{"formula": "tetragonal CaPd₂GaGe", "sg": "P4/nmm, no. 129", "case": "neutral Ge_Pd (4-fold site), 30-atom cell, from the pure elements", "xc": "HSE06 hybrid DFT", "remark": "doubtful: it includes the strain energy of another functional's geometry", "formation energy E_f [eV]": 1.14}
{"formula": "monoclinic Rh₄NiZn (0 1 0)", "sg": "C2/m, no. 12", "case": "15.7 Å film", "xc": "DFT-LDA", "remark": "doubtful: it includes the strain energy of another functional's geometry", "specific surface energy [J/m²]": 3.20}
{"formula": "ScVB4", "sg": "P6/mmm", "case": "(11-20) surface, 6.0 Å film", "xc": "HSE12", "near-Fermi-level density of states (DOS, window half-width ≈ 0.2 eV) [states/eV per atom]": 0.237}
{"formula": "tetragonal Hf₄CoAg", "sg": "P4/mmm, no. 123", "case": "Cu_Ag, 1 in 4", "xc": "DFT-LDA", "near-Fermi-level density of states (DOS, window half-width ≈ 0.4 eV) [states/eV per atom]": 0.787, "cell spin magnetic moment [μ_B]": 0.005, "maximum local spin moment [μ_B]": 0.001}
{"formula": "cubic WCr₄Al", "sg": "F4̄3m, no. 216", "case": "Mn_Cr, 1 in 16", "xc": "SCAN", "near-Fermi-level density of states (DOS, window half-width ≈ 0.4 eV) [states/eV per atom]": 0.668}
{"formula": "V4Se7S", "sg": "P3m1", "xc": "MACE-MPA-0 (machine-learned potential)", "remark": "doubtful: it includes the strain energy of another functional's geometry", "enthalpy of mixing ΔH_mix from the P3̄m1 end members VSe₂ and VS₂ [meV per atom]": 2.202}
{"formula": "tetragonal Cu₂MnSiS₄ (1 0 0)", "sg": "I4̄2m, no. 121", "case": "13.2 Å film", "xc": "HSE06 hybrid DFT", "maximum local spin moment [μ_B]": 4.347}
{"formula": "tetragonal U₂RhC₂ (0 0 1)", "sg": "I4/mmm, no. 139", "case": "6.2 Å film", "xc": "mBEEF", "near-Fermi-level density of states (DOS, window half-width ≈ 0.2 eV) [states/eV per atom]": 1.672, "degree of spin polarisation around E_F [%]": 84.60, "maximum local spin moment [μ_B]": 1.588}
{"formula": "LaZn2As2", "sg": "P-3m1", "case": "(10-11) surface, 9.7 Å film", "xc": "vdW-DF2", "remark": "doubtful: it includes the strain energy of another functional's geometry", "specific surface energy [J/m²]": 0.45}
{"formula": "tetragonal Hf₂CuIn", "sg": "I4/mmm, no. 139", "xc": "PET-OMat-S (machine-learned potential)", "cell volume per atom [Å3/atom]": 19.2}
{"formula": "tetragonal YPtAu₂", "sg": "I4̄m2, no. 119", "case": "neutral Ptᵢ, 36-atom cell", "xc": "HSE06 hybrid DFT", "near-Fermi-level density of states (DOS, window half-width ≈ 0.4 eV) [states/eV per atom]": 0.280}
{"formula": "tetragonal Sn₄GeTe₅", "sg": "I4, no. 79", "xc": "HSE06 hybrid DFT", "computed band-gap energy [eV]": 0.70}